Fe6Co4MnNi (C2/m, no. 12) by r²SCAN => lowest q = 0 optical phonon frequency ν_opt (minus sign if imaginary) 139.2 cm-1
NbNi (P4/mmm) by AM05 => volume 13.9 Å³ per atom
Ca3Hg2Ga (P4/mmm, no. 123), on the lattice of Ca3Ag2Ga by r²SCAN => N(E) within ~0.2 eV of E_F 0.458 states/eV per atom
ordered Cd0.5Hg0.25Zn0.25Te (Pmm2, no. 25) by LDA => electron effective mass m* 0.03 m0
IrCu2Zn (I4/mmm), on the lattice of IrRh2Zn by PBEsol => basal-plane resistivity due to electron-phonon scattering at room temperature 14.16 μΩ·cm, ρ_c (phonon-limited, 300 K) 16.46 μΩ·cm, λ 0.252, electronic mean free path at room temperature 8.009 nm
CdPbGeO4 (Pmc21, no. 26), +0.8% biaxial strain in the (100) plane by MACE-MPA-0 (machine-learned potential) => lowest q = 0 optical phonon frequency ν_opt (minus sign if imaginary) 26.78 cm-1
WGe2 (I4/mmm), -0.5% uniaxial strain along [110] by v2-sregTM => N(E) within ~0.2 eV of E_F 0.245 states/eV per atom, average electron speed at the Fermi level 4.485 10⁵ m/s
NaGaAs (C2/m, no. 12), -2% biaxial strain in the (001) plane by HSE06 => lowest q = 0 optical phonon frequency ν_opt (minus sign if imaginary) 81.04 cm-1